DFT results

Crystal  Case  Theory  Remark  Result
pristine (-111) facet of m-HfO2  C atom (bonded to 3 H and Al, and to Hf of the surface) of intact adsorbed AlMe2(OiPr), coverage 0.76 per nm²  PBEsol ΔSCF on r²SCAN+rVV10 geometries  not checked against measurements  C 1s core-level shift (CLS) referenced to C coordinated by 3 H and Al in the free Al(CH3)2(OiPr) molecule -0.81 eV
hydroxylated wurtzite ZnO(10-10) bearing terminal OH, bridging OH and H2O at 3.0, 3.0 and 3.0 per nm² respectively  C atom (in C8H24N4Ta; bonded to 3 H and N; one of 8 alike) of the adsorbed product of the step O-H* + Ta(NMe2)5 → O-Ta(NMe2)4* + HNMe2, coverage 0.75 per nm²  PBEsol ΔSCF on r²SCAN+rVV10 geometries  not checked against measurements; the product may have lower forms  ΔEB(C 1s) relative to C bonded to 3 H and N in the free Ta(NMe2)5 molecule -0.92 eV